1. ClCu2N (C2, No. 5), on the lattice of Cu2NBr: PBE+D3 average Fermi velocity 2.128 10⁵ m/s
2. NZr (P63/mmc, No. 194), +1% uniaxial strain along [0001], other dimensions held: PBEsol (remark: doubtful) average Fermi velocity 4.722 10⁵ m/s
3. rock-salt CdSe, +2.4% uniaxial strain along [111]: PBE average Fermi velocity 4.161 10⁵ m/s, E_strain 2.475 meV atom⁻¹, uniaxial stress (tension positive) 1.564 GPa
4. hcp Co, +1.6% biaxial strain in the (0001) plane, other dimensions held: PW91 (remark: doubtful) average Fermi velocity 3.264 10⁵ m/s, E_strain 8.927 meV atom⁻¹
5. cubic NNb: vdW-DF-C09 (remark: doubtful) average Fermi velocity 8.265 10⁵ m/s
6. Al2SnZr (Pmm2, No. 25), +2% uniaxial strain along [100]: MS2 (remark: doubtful) average Fermi velocity 4.796 10⁵ m/s
7. L12 Fe3Ni (Pm-3m, No. 221), -1.2% biaxial strain in the (111) plane: PBEsol (remark: doubtful) average Fermi velocity 2.424 10⁵ m/s, E_strain 4.410 meV atom⁻¹
8. ordered Al0.5In0.5P (P4/mmm, No. 123): LDA (remark: doubtful) average Fermi velocity 5.687 10⁵ m/s